Calculated properties

Within HSE06+D3(BJ), orthorhombic SiP₂ (space group Pnma, No. 62) (remark: doubtful) is found to have a harmonic mean of the directional hole effective masses of 0.702 m_0.